cyclo[C(CH<sub>2</sub>CH<sub>3</sub>)(O)CHCHCHCH]* → EtCp* + O* on Ir(100) / r2SCAN+rVV10//rev-vdW-DF2 (remark: not checked against measurements) / energy of reaction with all species adsorbed separately: -0.68 eV
transfer of CO from adsorbed Rh(CO) to the Rh(100) surface, leaving a Rh adatom / optB88-vdW//rev-vdW-DF2 (remark: this method puts whole depositions too far uphill) / energy of reaction with all species adsorbed separately: -0.16 eV
*SiHOCH<sub>3</sub> decomposition to *CH<sub>3</sub>O + *SiH over the Si-terminated (021) facet of ZrSi<sub>2</sub> (lattice constants c < a < b) / optB88-vdW//rev-vdW-DF2 (remark: not checked against measurements) / energy of reaction with all species adsorbed separately: -0.77 eV
InF<sub>3</sub>(01-12) facet, ligand transfer F* + AlCl(CH3)2 → CH3* + AlFCl(CH3), which hands CH3 to a top In atom (originally bonded to 6 F; already with 1 CH3 in place of as many F), 1.17 nm² supercell / HSE06-D3(BJ)//r2SCAN+rVV10 (remark: not checked against measurements; other bonds change too) / ΔE (separated reactants → separated products): -0.17 eV / reaction energy from the separated reactants to the adsorbed products, before desorption: -2.00 eV / desorption energy of the product molecule: 1.83 eV
dimerized Si(100)-(2×1) with one terminal Si-F bond per dimer atom, etch step (*Si)2(*SiF)SiF → the surface without it + SiF2(g) (SiF2 leaving, with its neighbour's F; doped with P; P in place of a subsurface Si, two bonds from the site), cell area 1.18 nm² / RPBE//r2SCAN+rVV10 (remark: not checked against measurements; a state is metallic, and so sensitive to the k-mesh) / reaction energy (to the separated products, at the best site found): 3.09 eV
scission of surface-bound CCHCHCCO into surface-bound CCHCHC and CO on Pt(111) / optB88-vdW//rev-vdW-DF2 (remark: not checked against measurements) / energy of reaction with all species adsorbed separately: -0.56 eV
the reaction CH3CH2I* → CH2CH2I* + H* on Ru(0001) precovered with 9.8 O per nm², 1.02 nm² cell / optB88-vdW//rev-vdW-DF2 (remark: not checked against measurements) / energy of reaction with all species adsorbed separately: 0.83 eV
surface reaction HfH(NH)Cl_ads → HfHCl_ads + NH_ads at the Hf/N-terminated (100) surface of HfN / RPBE//rev-vdW-DF2 (remark: this method puts whole depositions too far uphill) / energy of reaction with all species adsorbed separately: 1.65 eV
OSG network (SiCOH) of composition Si<sub>30</sub>C<sub>10</sub>O<sub>55</sub>H<sub>30</sub> with a third as many CH3 groups as silicon atoms, reaction Si-O + HBr → Si-Br + H-O of one molecule with one Si-O bond, local geometry of one 1.63 Å bond selected for low product-state energy: target Si linked to 3 O and 1 C, outgoing O to 2 Si with a bridging angle of 151° / PBE0-D3(BJ) on r2SCAN+rVV10 geometries (remark: the same calculation in r2SCAN+rVV10 missed its lab check on reaction energies; the glass is a bond-switching model) / reaction energy relative to the gas-phase molecule and the pristine glass (negative = exothermic): -0.44 eV
amorphous SiO<sub>2</sub> with 4.1 × 10¹⁴ OH groups/cm², reaction O-H* + O-PO(OMe)2* → (O)2PO(OMe)* + MeOH (later ligand exchange; following O-H* + PO(OMe)3 → O-PO(OMe)2* + MeOH; the grafted P is bonded to one O of the surface), cell area 1.45 nm² / HSE06-D3(BJ)//r2SCAN+rVV10 with a ωB97M-V cluster correction (remark: not checked against measurements; one patch of a glass that a learned potential made) / reaction energy ΔE with the products at infinite separation: 0.83 eV / ΔE<sub>r</sub> to the adsorbed state, before desorption: 0.48 eV / desorption energy of the gaseous byproduct: 0.35 eV
the reaction CH3CCH3* → CH3CCH2* + H* on Al/Cu-terminated θ-CuAl2(101) / rev-vdW-DF2 (remark: not checked against measurements) / energy of reaction with all species adsorbed separately: -0.11 eV
the reaction Ni(iPr-amd)2* → Ni(CH3CH(CH3)NC(CH3)NC(CH3)CH3)(iPr-amd)* + H* on Al-terminated Ni2Al3(10-11), iPr-amd: N,N'-diisopropylacetamidinate / optB88-vdW//rev-vdW-DF2 (remark: this method puts whole depositions too far uphill) / energy of reaction with all species adsorbed separately: -0.14 eV